With SevenNet-l3i5+D3(BJ) (machine-learned potential), we obtain for Cs2AgGaCl6 (P-3m1) a lowest zone-center optical phonon frequency (negative if imaginary) of 32.56 1/cm. Calculations on cubic perovskite CsCaF3 (Pm-3m) with WC yield a lowest zone-center optical phonon frequency (negative if imaginary) of 94.46 1/cm. With r²SCAN, we obtain for In2Ca3 (#127) a lowest zone-center optical phonon frequency (negative if imaginary) of 66.38 1/cm. Calculations on skutterudite Ru4CeP12 (2 GPa) with DFT-LDA yield a lowest zone-center optical phonon frequency (negative if imaginary) of 89.68 1/cm. With MACE-MPA-0 (machine-learned potential), we obtain for Ta2SiGe (#47) a lowest zone-center optical phonon frequency (negative if imaginary) of -81.05 1/cm. Calculations on NbHfO4 (#166) with MACE-MPA-0 (machine-learned potential) yield a lowest zone-center optical phonon frequency (negative if imaginary) of 93.92 1/cm. Calculations on SiGe (#166) (biaxially strained by -1% in the (0001) plane) with SevenNet-l3i5 (machine-learned potential) yield a lowest zone-center optical phonon frequency (negative if imaginary) of 102.2 1/cm. Calculations on ScBiFe2O6 (C2/m) with MACE-MPA-0 (machine-learned potential) yield a lowest zone-center optical phonon frequency (negative if imaginary) of -279.9 1/cm.